Computed values

Within DFT (r2SCAN), Ag3CuSe2 (space group I4_132) is found to have an electron density-of-states effective mass of 0.11 m₀, a N_c at 300 K of 8.6e+17 per cm³, a gap to the next-higher conduction band of 0.70 eV, a hole effective mass of 0.68 m₀, a DOS effective mass m*_DOS (holes) of 1.1 m₀ and an effective DOS N_v (T = 300 K) of 2.7e+19 per cm³.

Within DFT (r2SCAN), Pd2AuAl (space group P4/mmm) is found to have a shear modulus μ of 49.2 GPa, an E-modulus of 134 GPa, a Poisson coefficient of 0.37, a ρ_calc of 12 g/cm³, an incompressibility K of 166 GPa and an elastic anisotropy index Aᵁ of 0.86.